Mg<sub>2</sub>Si<sub>2</sub>As<sub>3</sub>P [C2, no. 5]; DFT (r2SCAN); mean distance from P to its 2 nearest neighbours: 2.259 Å; mean distance from As to its 2 nearest neighbours: 2.357 Å
SrLuPt<sub>2</sub>Ga<sub>2</sub> [P-3m1, no. 164]; DFT (r2SCAN); resistivity times mean free path, ρλ (along c): 30.48 10⁻¹⁶ Ω m²
ZrSnC<sub>2</sub> [P3m1, no. 156]; DFT (PBEsol); shear modulus (Hill average): 54.11 GPa; Young's modulus (Hill average): 143.4 GPa; elastic constant C11: 246.0 GPa; elastic constant C12: 114.3 GPa; elastic constant C13: 95.93 GPa
In<sub>2</sub>GaAlAs<sub>4</sub> [P-4m2, no. 115]; DFT (r2SCAN); bulk modulus: 66 GPa
BaCaIr<sub>2</sub>N<sub>2</sub> [P-4m2, no. 115]; HISS; theoretical band gap: 0.00 eV
Ba<sub>2</sub>Pd<sub>2</sub>TeSe [C2/m, no. 12]; DFT (r2SCAN); mean distance from Te to its 3 nearest neighbours: 2.715 Å; mean distance from Se to its 3 nearest neighbours: 2.634 Å
HfPbSi<sub>2</sub>O<sub>8</sub> [I-4m2, no. 119]; mBJ; mean electron mass: 0.46 m_e
CsK2Au3Bi2 [R-3m]; SevenNet-l3i5 (machine-learned potential); shear modulus (Hill average): 4.35 GPa; Young's modulus (Hill average): 11.62 GPa; elastic constant C11: 15.31 GPa; elastic constant C12: 8.26 GPa; elastic constant C13: 10.20 GPa; elastic constant C33: 18.19 GPa
Ba<sub>2</sub>CdS<sub>3</sub> [Immm, no. 71]; DFT (r2SCAN); density: 4.666 g/cm³; mean distance to the nearest neighbour: 2.921 Å; lattice constant a: 4.259 Å; lattice constant b: 6.289 Å; lattice constant c: 12.84 Å; mean distance from the Cd site to its 6 nearest neighbours: 2.921 Å
PtRu [R-3m, no. 166]; hybrid DFT (HSE06); density of states within about 0.2 eV of the Fermi level: 0.948 states/eV per atom; mean Fermi velocity: 5.874 10⁵ m/s
Co<sub>2</sub>HfSi<sub>2</sub> [I4/mmm, no. 139], sheared by +3.6% between the [100] and [001] axes; HISS; lowest optical phonon at the zone centre (negative if imaginary): 135.4 cm⁻¹
Fe<sub>3</sub>MoAl<sub>2</sub> [P3m1, no. 156]; LAK; net moment: 1.21 μB/atom
Cd2SSeTe2Zn2 [Fmm2]; revPBE0; theoretical band gap: 2.11 eV
LaAuSb [P6<sub>3</sub>mc, no. 186]; MACE-MPA-0 (machine-learned potential); energy of formation: -0.93 eV/atom
KScO2 [R3m]; DFT (PBEsol); energy of formation: -2.83 eV/atom
TiGeO4 [I41/a]; hybrid DFT (HSE06); volume: 9.4 Å³/atom
NbP<sub>2</sub> [C2/m, no. 12]; DFT (r2SCAN); shear modulus (Hill average): 111.2 GPa; Young's modulus (Hill average): 271.1 GPa; Poisson's ratio (Hill average): 0.219; longitudinal speed of sound in a polycrystal: 7.605 km/s; transverse speed of sound in a polycrystal: 4.564 km/s; elastic Debye temperature: 595.9 K
KTl2InBr4 [P2/m]; DFT (PBEsol); lowest optical phonon at the zone centre (negative if imaginary): 19.95 cm⁻¹; mean electronic relative permittivity: 4.871; long-wavelength refractive index (mean over directions): 2.207
OsTeSe [Pmn2<sub>1</sub>, no. 31]; DFT (PBEsol); volume: 20.5 Å³/atom
TiGaB [P-6m2, no. 187]; DFT (PBEsol); elastic Debye temperature: 615.4 K
Ti<sub>2</sub>Rh [I4/mmm, no. 139], +1% equibiaxial strain in (100); PET-MAD-S 1.6 (machine-learned potential); energy relative to the unstrained cell: 2.246 meV/atom; mean in-plane stress, positive in tension: 2.237 GPa
Cd4SSeTe2 [R3m], -1% biaxial strain in the (0001) plane; mBEEF; theoretical smallest direct gap: 0.594 eV
KCuAgBiCl<sub>6</sub> [R3, no. 146]; MS2 (remark: doubtful: it includes the strain energy of another functional's geometry); energy of formation: -0.99 eV/atom
RhAg [Pm-3m, no. 221]; r²SCAN+SOC; density of states within about 0.2 eV of the Fermi level: 0.887 states/eV per atom; largest spin moment on one atom: 1.064 μB; largest orbital moment on one atom, in size: 0.123 μB
NaGeO<sub>6</sub>I [P312, no. 149], -3% equibiaxial strain in (0001); hybrid DFT (HSE06); lattice constant a: 4.846 Å; lattice constant c: 5.372 Å; density: 4.842 g/cm³; mean distance to the nearest neighbour: 1.922 Å; shortest distance from I to its first shell of neighbours: 1.858 Å; longest distance from I to its first shell of neighbours: 1.858 Å
VNO<sub>5</sub> [P4/nmm, no. 129]; DFT (r2SCAN); mean electron mass: 2.97 m_e
FrK<sub>2</sub>F<sub>3</sub> [P-3m1, no. 164]; SG4; lowest optical phonon at the zone centre (negative if imaginary): 48.29 cm⁻¹; mean electronic relative permittivity: 2.249; long-wavelength refractive index (mean over directions): 1.500; birefringence (extraordinary less ordinary index): -0.036
CsLaSTe [R3m, no. 160]; vdW-DF3-opt2; volume: 36.7 Å³/atom
VCrW [I4mm]; hybrid DFT (HSE06); bulk modulus: 276 GPa
KOsF<sub>6</sub> [R-3m, no. 166]; DFT (PBEsol); lowest optical phonon at the zone centre (negative if imaginary): -27.37 cm⁻¹
Ga<sub>5</sub>PBi<sub>3</sub>Sb [Imm2, no. 44]; hybrid DFT (HSE06); volume: 28.8 Å³/atom
V<sub>2</sub>Pd<sub>8</sub>NiRu [C2/m, no. 12]; DFT (r2SCAN); lattice constant a: 8.947 Å; lattice constant b: 8.186 Å; lattice constant c: 4.671 Å; density: 10.99 g/cm³; mean distance to the nearest neighbour: 2.663 Å; β of the conventional cell: 100.7 °